Formula & Symmetry & System & Functional & Remark & Result \\
\hline
SrCaCoMoO$_6$ & I$\bar{4}$ & - & hybrid DFT (HSE06) & - & highest spin moment of any atom 2.697 Bohr magnetons \\
VBiO$_3$ & Pnma & - & hybrid DFT (HSE06) & - & highest spin moment of any atom 1.659 Bohr magnetons \\
Heusler NbCo$_2$Ga(110) slab & - & 6.2 Å thick film & DFT (PBEsol) & doubtful & highest spin moment of any atom 0.169 Bohr magnetons \\
AmI2 & P21/c & (001) surface, 15.2 Å film & hybrid DFT (HSE06) & - & highest spin moment of any atom 6.731 Bohr magnetons \\
VPt4S3Se7 & Cm & - & HSE12s & - & highest spin moment of any atom 1.950 Bohr magnetons \\
Ba$_3$Ti$_2$MnO$_9$ & P$\bar{3}$m1 & - & AM05 & - & highest spin moment of any atom 2.617 Bohr magnetons \\
erbium vanadate(001) slab & I4$_1$/a & 8.3 Å thick film & DFT (r2SCAN) & - & highest spin moment of any atom 2.960 Bohr magnetons \\
MgMoF$_5$ & C2/c & - & AK13 & not the ground state & highest spin moment of any atom 2.755 Bohr magnetons \\
Hf$_2$ZrCr$_2$N$_5$ & R$\bar{3}$m & - & HISS & - & highest spin moment of any atom 2.634 Bohr magnetons \\
K2H6CoP2O8 & C2/m & - & BLYP & - & highest spin moment of any atom 2.585 Bohr magnetons \\
ZrSnPtS$_6$ & Cm & neutral Zr vacancy, 36-atom supercell & r²SCAN+rVV10 & doubtful & highest spin moment of any atom 0.521 Bohr magnetons \\
VZn$_7$ & Fm$\bar{3}$m & Cr replacing vanadium, 1 in every 4 substituted & hybrid DFT (HSE06) & - & highest spin moment of any atom 3.593 Bohr magnetons \\
UWB$_4$ & Cmmm & - & DFT (PBEsol) & doubtful & highest spin moment of any atom 0.515 Bohr magnetons \\
GdAlO3 perovskite & Pnma & Cd substituting for Al, 1 in 8 & DFT (PBEsol) & - & highest spin moment of any atom 6.866 Bohr magnetons \\
RbCrS$_2$O$_8$ & P$\bar{3}$ & P replacing O (4-fold site), 1 in every 24 substituted & EV93 & - & highest spin moment of any atom 2.828 Bohr magnetons \\
PdNiF$_6$(10$\bar{1}$0) slab & R$\bar{3}$ & 7.1 Å thick film & hybrid DFT (HSE06) & - & highest spin moment of any atom 1.742 Bohr magnetons \\
CdCl2-type cobaltous chloride & - & nanosheet, 1 layer thick & r²SCAN+SOC & - & highest spin moment of any atom 2.626 Bohr magnetons; magnitude of the largest atomic orbital magnetic moment 0.084 Bohr magnetons \\
PrNi$_2$In & Pmma & - & DFT (PBEsol) & - & highest spin moment of any atom 1.859 Bohr magnetons \\
Ca2MnI6 & - & sheet & DFT-LDA & - & highest spin moment of any atom 4.302 Bohr magnetons \\
Na3LiWO5 & P-1 & neutral W-on-Na antisite (site 2 of 3), 40-atom cell & AK13 & doubtful: differences from other cells or methods may come from unequal k-meshes, smearings or other settings & highest spin moment of any atom 1.925 Bohr magnetons \\
Rb$_2$OsF$_2$Cl$_4$ & C2/m & - & r²SCAN+D3(BJ)-ATM & - & highest spin moment of any atom 1.134 Bohr magnetons \\
Sc2V2O7 & C2/m & (010) surface, 13.3 Å film & mTASK & - & highest spin moment of any atom 1.181 Bohr magnetons \\
VHf$_3$TaS$_{10}$ & P3m1 & - & HSE06+D3(BJ) & - & highest spin moment of any atom 1.194 Bohr magnetons \\
VOF2 & Pnn2 & - & r²SCAN+D3(BJ)-ATM & - & highest spin moment of any atom 0.816 Bohr magnetons \\